DFT results

Crystal & Space group & Case & Method & Result \\
\hline
MgAg2SiTe4 & I-42m & Au substituting for Ag, 1 in 8 & RS-DDH & calculated largest gap near E$_F$ 1.199 eV; calculated HOMO-LUMO energy gap ΔE$_{HL}$ 1.199 eV \\
Y2CI2 & - & sheet & r²SCAN & valence band maximum below the vacuum level 5.37 eV \\
C$_3$Ge$_3$Si$_4$ & Cm, monoclinic & - & PET-MAD-S 1.6 (machine-learned potential) & volume 14.2 Å3/atom \\
SrZrO3 & C2/c & (010) surface, 10.0 Å film & r²SCAN & valence band maximum below the vacuum level 4.75 eV \\
(110) PdRhTi$_4$ surface & P4/mmm, tetragonal & 8.6 Å film & HSE & DOS within ~0.2 eV of E$_F$ 0.512 states/eV per atom \\
(100) Pb$_3$SeSn$_2$Te$_4$ surface & Imm2, orthorhombic & 8.9 Å film & r²SCAN & surface energy σ 0.24 J/m^2 \\
Hf$_5$SSe$_9$ & P1, triclinic & - & HSE06+D3(BJ) & calculated largest gap near E$_F$ 1.181 eV; calculated HOMO-LUMO energy gap ΔE$_{HL}$ 1.181 eV \\
LaRuSi$_2$ & P2$_1$/m, monoclinic & Pt$_{\mathrm{Ru}}$, 1 in 8 & HSE12s & DOS within ~0.4 eV of E$_F$ 0.292 states/eV per atom \\